tantalum oxytrifluoride (Cmcm) by r2SCAN+rVV10 → lowest optical vibration 83 cm⁻¹, highest vibration at Γ, with the longitudinal shift 1054 cm⁻¹, total width of the hyperbolic ranges 687 cm⁻¹
lead(II) bromide (Fm-3m) by r2SCAN+rVV10 → lowest optical vibration 53 cm⁻¹, highest vibration at Γ, with the longitudinal shift 135 cm⁻¹
AgNbCl<sub>6</sub> (R-3) by r2SCAN+rVV10 → lowest optical vibration 53 cm⁻¹, highest vibration at Γ, with the longitudinal shift 382 cm⁻¹
Cs<sub>2</sub>ZnF<sub>4</sub> (I4/mmm) by r2SCAN+rVV10 → lowest optical vibration 66 cm⁻¹, highest vibration at Γ, with the longitudinal shift 444 cm⁻¹, total width of the hyperbolic ranges 202 cm⁻¹, lowest polar vibration 110 cm⁻¹
ordered PbTe<sub>0.5</sub>Se<sub>0.5</sub> (R-3m) by r2SCAN+rVV10 → lowest optical vibration 37 cm⁻¹, highest vibration at Γ, with the longitudinal shift 139 cm⁻¹
PdPtGe<sub>2</sub>Se<sub>2</sub> (P2<sub>1</sub>) by r2SCAN+rVV10 → lowest optical vibration 96 cm⁻¹, highest vibration at Γ, with the longitudinal shift 272 cm⁻¹
NbOI<sub>2</sub>Cl (C2) by r2SCAN+rVV10 → lowest optical vibration 34 cm⁻¹, highest vibration at Γ, with the longitudinal shift 729 cm⁻¹, total width of the hyperbolic ranges 291 cm⁻¹, lowest polar vibration 86 cm⁻¹
dithallium tritelluride (C2/c) by r²SCAN → lowest optical vibration 20 cm⁻¹, lowest polar vibration 20 cm⁻¹, width of negative permittivity between 30 and 330 cm⁻¹ 1 cm⁻¹